## organosilicate glass (SiCOH) with two methyl groups to three Si (modelled as Si27C18O45H54), one HF molecule, at one cell's bottleneck, centred 1.93 Å from the nearest atom of the undisturbed glass, closest contact H to H 2.10 Å, at the transition state
r²SCAN+rVV10 results
remark: the glass is a bond-switching model; the gas only turns or shifts at the saddle
highest harmonic frequency of the guest (host atoms fixed): 3970 cm^-1
harmonic wavenumber ν̃ of the 2nd highest guest mode in a rigid glass matrix: 230 cm^-1
harmonic wavenumber ν̃ of the 3rd highest guest mode in a rigid glass matrix: 110 cm^-1
rigid-host harmonic frequency ω of guest mode 4 (in descending order of frequency): 100 cm^-1
rigid-host harmonic frequency ω of guest mode 5 (in descending order of frequency): 60 cm^-1

## amorphous SiO2 of low density, one CH4 molecule, at one cell's lowest site, centred 3.2 Å from the nearest atom of the undisturbed glass, closest contact H to O 2.68 Å, at rest
r²SCAN+rVV10 results
remark: the glass is a bond-switching model
highest harmonic frequency of the guest (host atoms fixed): 3150 cm^-1
harmonic wavenumber ν̃ of the 2nd highest guest mode in a rigid glass matrix: 3140 cm^-1
harmonic wavenumber ν̃ of the 3rd highest guest mode in a rigid glass matrix: 3120 cm^-1
rigid-host harmonic frequency ω of guest mode 4 (in descending order of frequency): 3010 cm^-1
rigid-host harmonic frequency ω of guest mode 5 (in descending order of frequency): 1550 cm^-1
rigid-host harmonic frequency ω of guest mode 6 (in descending order of frequency): 1540 cm^-1